Relaxed structures from a DFT study of interstitial Ni at the P core of the 90° Shockley partial in GaP (F-43m)

They can include metastable forms and reference structures, such as a clean host or a free molecule. Learned potentials proposed many of the starting structures, and made any amorphous part.

The defect in the dipole's cell (Ga288NiP288, charge -2), relaxed in r2SCAN:
577
Lattice="18.8726 -18.9398 0.0166 21.1277 18.9398 -0.0294 0 0 15.4207" pbc="T T T"
P 19.644 -16.179 0.013
Ga 21.847 -15.382 0.013
Ga 17.306 -12.22 0.011
P 10.558 -9.866 0.017
P 17.273 -9.855 0.006
Ga 19.503 -9.07 0.005
P 19.534 -6.707 0.003
Ga 28.324 -6.027 0.005
Ga 8.262 -5.882 0.013
Ga 21.762 -5.915 0
P 28.324 -3.705 -0.006
P 21.879 -3.553 -0.003
P 8.174 -3.52 0.013
Ga 3.66 -2.758 0.013
Ga 17.487 -2.753 0
P 17.824 -0.404 0.001
Ga 1.076 0.398 0.015
Ga 7.598 0.391 0.048
Ga 20.06 0.401 -0.007
P 34.086 2.742 -0.009
P 20.335 2.758 -0.005
Ga 16.001 3.617 -0.002
Ga 22.585 3.55 -0.004
Ga 36.311 3.566 -0.014
P 29.438 5.847 0.009
P 22.685 5.915 -0.006
P 16.07 5.961 -0.001
Ga 18.277 6.728 -0.007
Ga 24.933 6.686 0
Ga 31.679 6.674 0
P 18.293 9.081 -0.007
P 24.957 9.059 -0.006
Ga 13.87 9.832 0.006
Ga 20.504 9.87 -0.011
Ga 27.193 9.853 0.002
P 13.841 12.176 0.029
P 20.463 12.23 -0.014
P 27.164 12.226 -0.011
Ga 16.037 12.966 -0.018
Ga 22.679 13.018 -0.016
P 22.571 15.378 -0.023
Ga 30.466 -2.842 0.098
P 3.318 -0.402 0.068
Ga 29.466 3.44 0.056
Ga 13.379 0.594 0.232
P 30.353 -0.507 0.294
Ga 11.159 0.59 1.294
P 11.765 -3.431 1.787
P 10.552 2.836 1.824
P 16.328 -16.167 1.941
Ga 18.543 -15.372 1.943
P 18.43 -13.013 1.937
P 25.045 -12.978 1.912
Ga 13.917 -12.254 1.941
Ga 20.645 -12.226 1.934
P 13.91 -9.865 1.932
P 20.606 -9.867 1.931
P 27.22 -9.849 1.911
Ga 16.151 -9.067 1.937
Ga 22.819 -9.073 1.929
Ga 29.44 -9.107 1.927
Ga 9.437 -9.038 1.947
P 29.426 -6.773 1.935
P 16.189 -6.694 1.939
P 22.837 -6.72 1.928
P 9.446 -6.638 1.935
Ga 18.435 -5.911 1.934
Ga 25.052 -5.945 1.925
Ga 11.703 -5.819 1.872
P 25.125 -3.594 1.926
P 4.826 -3.534 1.948
P 18.561 -3.547 1.937
Ga 27.343 -2.863 1.935
Ga 33.791 -2.893 1.941
Ga 14.114 -2.697 1.901
Ga 20.813 -2.748 1.927
P 27.659 -0.538 1.921
P 33.887 -0.523 1.903
P 21.141 -0.397 1.914
Ga 16.821 0.4 1.948
Ga 23.424 0.389 1.881
Ga 37.797 0.416 1.901
P 23.708 2.747 1.909
P 4.077 2.763 1.923
P 17.038 2.765 1.922
Ga 32.832 3.416 1.935
Ga 26.007 3.481 1.92
Ga 6.245 3.615 1.889
Ga 19.256 3.557 1.923
Ga 12.714 3.678 1.895
P 32.811 5.83 1.919
P 19.359 5.92 1.92
P 26.063 5.871 1.915
P 12.762 6.005 1.919
Ga 28.322 6.649 1.946
Ga 14.975 6.734 1.925
Ga 21.583 6.712 1.92
Ga 8.372 6.753 1.871
P 28.335 9.05 1.926
P 14.977 9.078 1.934
P 21.612 9.078 1.918
Ga 17.184 9.856 1.92
Ga 23.841 9.866 1.918
P 17.145 12.208 1.918
P 23.811 12.235 1.915
Ga 19.343 13.01 1.913
Ga 26.04 13.039 1.919
P 19.235 15.369 1.904
Ga 21.43 16.168 1.903
P 21.144 18.532 1.905
Ga 31.618 -5.972 1.972
P 31.577 -3.622 2.017
Ga 7.058 -2.687 1.979
P 14.626 -0.382 1.972
Ga 4.461 0.407 1.982
P 30.554 2.56 1.977
P 6.745 -0.329 2.1
Ni 29.539 0.475 2.108
Ga 31.711 -0.194 2.176
P 11.311 -0.35 3.518
Ga 26.118 -9.093 3.843
P 12.805 -6.638 3.831
Ga 10.75 -2.644 3.766
P 24.417 -0.414 3.839
P 13.741 2.768 3.809
P 20.346 2.759 3.844
P 7.285 2.89 3.838
Ga 22.597 3.547 3.837
Ga 15.948 3.552 3.843
Ga 36.319 3.568 3.843
Ga 9.48 3.664 3.769
P 16.042 5.915 3.849
P 22.696 5.918 3.84
P 9.469 6.003 3.792
Ga 18.257 6.699 3.846
Ga 24.944 6.697 3.836
Ga 31.671 6.654 3.845
Ga 11.673 6.758 3.843
P 11.664 9.092 3.847
P 18.281 9.058 3.845
P 24.976 9.078 3.839
Ga 20.493 9.856 3.845
Ga 27.219 9.888 3.845
P 20.455 12.218 3.842
P 27.217 12.281 3.84
Ga 22.669 13.008 3.841
P 22.556 15.369 3.836
Ga 18.152 16.167 3.848
P 19.654 -16.175 3.872
Ga 21.859 -15.377 3.871
P 15.083 -13.011 3.867
P 21.75 -13.019 3.862
Ga 17.31 -12.222 3.865
Ga 23.953 -12.222 3.853
P 10.556 -9.88 3.867
P 17.278 -9.859 3.86
P 23.91 -9.87 3.854
Ga 19.506 -9.072 3.859
Ga 12.785 -9.034 3.851
P 26.116 -6.755 3.852
P 19.539 -6.711 3.857
Ga 28.329 -6.022 3.864
Ga 15.07 -5.875 3.863
Ga 21.764 -5.913 3.856
Ga 8.333 -5.779 3.868
P 28.329 -3.707 3.873
P 21.88 -3.556 3.854
P 34.862 -3.627 3.883
P 15.166 -3.504 3.871
P 8.355 -3.363 3.873
Ga 3.637 -2.767 3.865
Ga 24.11 -2.761 3.863
Ga 17.457 -2.738 3.86
P 3.317 -0.406 3.866
P 17.807 -0.389 3.908
P 36.841 -0.4 3.879
Ga 26.696 0.311 3.91
Ga 1.091 0.404 3.853
Ga 13.521 0.389 3.882
Ga 20.062 0.401 3.858
Ga 34.64 0.423 3.896
P 27.098 2.677 3.863
P 34.097 2.738 3.856
Ga 29.444 3.369 3.901
P 29.436 5.804 3.878
Ga 13.874 9.85 3.86
P 13.85 12.193 3.876
Ga 16.052 12.967 3.86
Ga 30.465 -2.835 3.961
P 30.283 -0.501 4.023
Ga 7.734 0.583 4.099
Ga 9.951 0.581 5.162
P 33.518 -0.451 5.721
P 10.524 2.827 5.678
Ga 12.725 3.583 5.743
Ga 8.375 6.744 5.734
P 16.327 -16.171 5.81
Ga 18.543 -15.373 5.804
P 18.43 -13.012 5.796
P 25.043 -12.977 5.794
Ga 13.937 -12.225 5.79
Ga 20.647 -12.225 5.792
P 20.607 -9.865 5.788
P 27.221 -9.853 5.77
P 13.918 -9.848 5.777
Ga 16.158 -9.064 5.785
Ga 22.821 -9.067 5.779
Ga 29.435 -9.097 5.791
Ga 9.434 -9.044 5.791
P 29.427 -6.764 5.795
P 16.194 -6.698 5.779
P 22.843 -6.714 5.783
P 9.444 -6.644 5.793
Ga 31.622 -5.984 5.823
Ga 18.437 -5.915 5.782
Ga 25.061 -5.932 5.78
Ga 11.698 -5.823 5.776
P 4.802 -3.56 5.785
P 18.559 -3.556 5.777
P 25.147 -3.589 5.788
P 11.751 -3.431 5.774
Ga 20.805 -2.756 5.776
Ga 27.345 -2.759 5.781
Ga 33.74 -2.811 5.78
Ga 7.019 -2.702 5.782
Ga 14.071 -2.677 5.82
P 27.849 -0.498 5.751
P 21.117 -0.404 5.777
Ga 4.303 0.398 5.827
Ga 16.668 0.407 5.829
Ga 23.35 0.402 5.756
Ga 37.863 0.417 5.804
P 4.07 2.767 5.787
P 17.018 2.761 5.776
P 23.682 2.757 5.769
Ga 19.249 3.545 5.769
Ga 25.965 3.529 5.756
Ga 32.916 3.512 5.797
Ga 6.248 3.615 5.787
P 12.753 5.939 5.755
P 19.355 5.912 5.772
P 26.044 5.903 5.77
P 32.838 5.89 5.775
Ga 14.959 6.713 5.774
Ga 21.582 6.701 5.767
Ga 28.305 6.664 5.779
P 14.971 9.065 5.783
P 21.609 9.067 5.77
P 28.33 9.059 5.774
Ga 17.184 9.834 5.776
Ga 23.838 9.852 5.767
P 17.155 12.183 5.779
P 23.802 12.219 5.766
Ga 19.35 13.002 5.775
Ga 26.029 13.02 5.763
P 19.252 15.362 5.776
Ga 21.446 16.17 5.776
P 21.213 18.54 5.789
P 31.586 -3.642 5.858
P 6.489 -0.385 5.856
P 14.374 -0.324 5.939
P 30.68 2.66 5.866
Ga 31.267 0.338 5.983
P 9.8 -0.374 7.367
Ga 26.66 0.343 7.547
Ga 10.398 -2.669 7.614
Ga 34.541 0.363 7.63
Ga 9.497 3.632 7.621
P 19.657 -16.176 7.735
Ga 21.857 -15.374 7.729
P 15.071 -13.014 7.723
P 21.755 -13.012 7.72
Ga 17.302 -12.223 7.723
Ga 23.949 -12.185 7.709
P 10.55 -9.872 7.723
P 17.27 -9.857 7.717
P 23.919 -9.837 7.708
Ga 12.79 -9.059 7.706
Ga 19.5 -9.071 7.714
Ga 26.135 -9.064 7.696
P 12.83 -6.679 7.685
P 19.529 -6.71 7.714
P 26.151 -6.715 7.704
Ga 8.262 -5.882 7.721
Ga 15.087 -5.903 7.708
Ga 21.757 -5.916 7.709
Ga 28.367 -5.949 7.718
P 21.864 -3.557 7.71
P 28.418 -3.599 7.708
P 34.831 -3.638 7.699
P 8.175 -3.52 7.721
P 15.211 -3.542 7.704
Ga 3.665 -2.761 7.732
Ga 17.479 -2.755 7.708
Ga 24.091 -2.754 7.693
P 17.813 -0.406 7.707
P 24.39 -0.405 7.682
P 36.763 -0.418 7.7
Ga 20.044 0.403 7.692
P 27.063 2.704 7.681
P 34.085 2.709 7.719
P 7.338 2.776 7.692
P 20.331 2.759 7.701
P 13.813 2.89 7.697
Ga 29.384 3.425 7.735
Ga 16.003 3.617 7.703
Ga 22.58 3.551 7.694
Ga 36.305 3.561 7.709
P 29.42 5.833 7.711
P 22.683 5.916 7.7
P 9.464 5.973 7.655
P 16.07 5.962 7.704
Ga 11.674 6.72 7.68
Ga 18.279 6.724 7.703
Ga 24.928 6.691 7.699
Ga 31.663 6.666 7.697
P 11.666 9.057 7.686
P 18.294 9.077 7.708
P 24.955 9.062 7.7
Ga 13.871 9.835 7.712
Ga 20.506 9.863 7.701
Ga 27.193 9.851 7.702
P 13.84 12.181 7.737
P 20.466 12.223 7.704
P 27.164 12.224 7.695
Ga 16.041 12.957 7.697
Ga 22.683 13.012 7.7
P 22.578 15.372 7.702
Ga 18.124 16.153 7.698
P 3.34 -0.403 7.801
Ga 1.108 0.403 7.771
Ga 7.6 0.391 7.758
Ga 30.632 -2.876 7.862
Ga 13.383 0.592 7.939
P 31.229 -0.589 8.331
Ga 11.162 0.587 9.002
P 33.266 -0.591 9.367
P 11.764 -3.43 9.497
P 27.595 -0.45 9.53
P 10.554 2.833 9.533
P 18.428 -13.013 9.648
P 25.044 -12.981 9.622
Ga 13.901 -12.262 9.648
Ga 20.645 -12.224 9.644
P 13.9 -9.872 9.641
P 20.608 -9.864 9.639
P 27.215 -9.86 9.619
Ga 16.144 -9.073 9.646
Ga 22.822 -9.067 9.637
Ga 29.436 -9.137 9.627
P 29.422 -6.81 9.629
P 16.181 -6.7 9.649
P 22.844 -6.712 9.634
P 9.445 -6.637 9.644
Ga 18.427 -5.916 9.643
Ga 25.062 -5.931 9.627
Ga 11.702 -5.818 9.581
P 18.544 -3.552 9.648
P 25.142 -3.575 9.619
Ga 33.727 -2.905 9.628
Ga 20.791 -2.751 9.634
Ga 27.359 -2.811 9.619
Ga 14.113 -2.697 9.612
P 21.077 -0.396 9.638
Ga 23.325 0.407 9.602
Ga 37.761 0.405 9.639
P 4.083 2.761 9.637
P 17.038 2.765 9.632
P 23.677 2.758 9.626
Ga 32.816 3.414 9.627
Ga 25.968 3.516 9.619
Ga 6.249 3.613 9.6
Ga 19.257 3.555 9.635
Ga 12.717 3.674 9.603
P 32.784 5.826 9.622
P 19.36 5.918 9.632
P 26.046 5.894 9.63
P 12.764 6 9.626
Ga 8.37 6.744 9.579
Ga 14.977 6.73 9.632
Ga 21.584 6.709 9.631
Ga 28.305 6.662 9.642
P 14.977 9.074 9.641
P 21.614 9.074 9.631
P 28.33 9.058 9.631
Ga 17.183 9.853 9.635
Ga 23.843 9.862 9.63
P 17.14 12.207 9.637
P 23.815 12.23 9.629
Ga 19.341 13.003 9.63
Ga 26.044 13.035 9.629
P 19.23 15.361 9.627
Ga 21.426 16.166 9.623
P 21.121 18.528 9.635
P 16.331 -16.173 9.655
Ga 18.545 -15.371 9.657
Ga 9.434 -9.036 9.653
Ga 31.616 -6.049 9.714
P 4.833 -3.538 9.662
Ga 7.063 -2.689 9.691
P 14.626 -0.382 9.684
Ga 4.481 0.407 9.703
Ga 16.821 0.4 9.659
P 30.464 2.638 9.714
P 31.57 -3.72 9.808
P 6.759 -0.331 9.815
Ga 29.775 0.343 9.926
P 11.313 -0.35 11.229
P 12.804 -6.636 11.541
P 28.304 -3.776 11.531
Ga 24.093 -2.767 11.543
Ga 10.752 -2.643 11.478
P 24.356 -0.41 11.539
P 36.589 -0.414 11.499
Ga 26.579 0.358 11.456
Ga 34.268 0.37 11.47
P 34.047 2.729 11.536
P 13.742 2.769 11.521
P 7.287 2.886 11.548
Ga 36.294 3.545 11.536
Ga 9.482 3.658 11.479
P 9.468 5.996 11.5
P 22.559 15.364 11.546
Ga 18.105 16.171 11.543
P 19.659 -16.177 11.58
Ga 21.862 -15.378 11.58
P 15.063 -13.028 11.571
P 21.747 -13.022 11.571
Ga 17.297 -12.233 11.571
Ga 23.95 -12.229 11.563
P 10.553 -9.87 11.576
P 17.27 -9.867 11.568
P 23.903 -9.878 11.562
Ga 19.499 -9.078 11.566
Ga 26.111 -9.111 11.551
Ga 12.785 -9.03 11.561
P 26.102 -6.775 11.554
P 19.533 -6.716 11.564
Ga 28.323 -6.09 11.553
Ga 15.069 -5.875 11.575
Ga 21.758 -5.918 11.559
Ga 8.336 -5.78 11.58
P 21.867 -3.559 11.555
P 34.81 -3.6 11.588
P 15.163 -3.504 11.584
P 8.359 -3.365 11.585
Ga 3.64 -2.77 11.575
Ga 17.452 -2.739 11.575
P 3.319 -0.409 11.575
P 17.794 -0.389 11.631
Ga 1.095 0.401 11.558
Ga 13.522 0.389 11.595
Ga 20.042 0.405 11.591
P 27.061 2.701 11.569
P 20.339 2.761 11.564
Ga 29.386 3.468 11.632
Ga 15.95 3.551 11.555
Ga 22.588 3.555 11.558
P 16.042 5.913 11.559
P 22.693 5.923 11.558
P 29.416 5.859 11.594
Ga 11.673 6.746 11.552
Ga 18.257 6.698 11.558
Ga 24.94 6.703 11.559
Ga 31.67 6.67 11.555
P 11.663 9.077 11.554
P 18.281 9.057 11.558
P 24.976 9.081 11.557
Ga 13.878 9.818 11.579
Ga 20.494 9.853 11.557
Ga 27.218 9.889 11.558
P 13.851 12.153 11.612
P 20.456 12.214 11.554
P 27.22 12.281 11.552
Ga 16.03 12.981 11.567
Ga 22.671 13.004 11.552
Ga 30.424 -2.918 11.721
Ga 7.742 0.582 11.813
P 29.836 -0.612 12.157
Ga 9.955 0.58 12.877
P 27.814 -0.624 13.196
Ga 27.321 -2.93 13.447
Ga 37.759 0.404 13.414
P 10.525 2.827 13.39
Ga 8.371 6.733 13.443
P 21.145 18.539 13.446
P 16.31 -16.175 13.494
Ga 18.533 -15.381 13.502
P 18.42 -13.019 13.501
P 25.039 -12.984 13.503
Ga 13.943 -12.216 13.498
Ga 20.639 -12.233 13.499
P 20.599 -9.872 13.496
P 27.214 -9.866 13.479
P 13.921 -9.842 13.486
Ga 16.161 -9.061 13.495
Ga 22.812 -9.079 13.487
Ga 29.431 -9.122 13.497
Ga 9.437 -9.041 13.507
P 29.412 -6.793 13.501
P 16.197 -6.696 13.489
P 22.829 -6.725 13.488
P 9.445 -6.642 13.506
Ga 25.046 -5.962 13.483
Ga 31.607 -6.016 13.545
Ga 18.441 -5.914 13.492
Ga 11.7 -5.821 13.489
P 4.805 -3.561 13.495
P 18.565 -3.554 13.489
P 25.104 -3.611 13.476
P 11.752 -3.429 13.487
Ga 20.812 -2.754 13.489
Ga 33.681 -2.812 13.506
Ga 7.022 -2.703 13.493
Ga 14.071 -2.676 13.534
P 21.13 -0.402 13.498
P 33.365 -0.449 13.463
Ga 4.306 0.396 13.532
Ga 23.366 0.407 13.489
P 30.677 2.732 13.541
P 4.07 2.763 13.496
P 17.016 2.762 13.491
P 23.682 2.76 13.49
Ga 19.247 3.547 13.487
Ga 25.964 3.522 13.493
Ga 32.915 3.544 13.49
Ga 6.248 3.61 13.497
Ga 12.725 3.584 13.457
P 12.751 5.939 13.469
P 19.354 5.914 13.487
P 26.047 5.898 13.491
P 32.842 5.913 13.482
Ga 14.961 6.704 13.489
Ga 21.58 6.703 13.485
Ga 28.301 6.683 13.514
P 14.974 9.052 13.502
P 21.61 9.069 13.484
P 28.328 9.071 13.492
Ga 17.18 9.841 13.484
Ga 23.839 9.853 13.484
P 17.147 12.195 13.482
P 23.804 12.219 13.478
Ga 19.342 13.01 13.478
Ga 26.031 13.018 13.475
P 19.236 15.373 13.465
Ga 21.432 16.174 13.468
P 31.545 -3.676 13.604
P 6.491 -0.386 13.566
Ga 16.663 0.409 13.551
P 14.37 -0.323 13.655
Ga 31.164 0.42 13.765
P 9.798 -0.374 15.082
Ga 10.398 -2.669 15.326
P 24.523 -0.416 15.347
Ga 26.866 0.339 15.335
Ga 34.556 0.417 15.288
Ga 9.496 3.633 15.333
P 15.077 -13.009 15.43
P 21.745 -13.021 15.428
Ga 23.939 -12.199 15.419
P 23.903 -9.856 15.418
Ga 12.797 -9.054 15.419
Ga 26.116 -9.094 15.406
P 26.111 -6.756 15.415
P 12.835 -6.674 15.397
Ga 15.093 -5.9 15.42
P 34.83 -3.623 15.399
P 15.218 -3.539 15.415
Ga 24.113 -2.758 15.411
P 36.773 -0.403 15.364
P 27.14 2.7 15.383
P 7.337 2.776 15.404
P 13.811 2.892 15.411
P 9.463 5.974 15.367
Ga 11.672 6.725 15.395
P 11.662 9.063 15.404
Ga 18.124 16.166 15.391
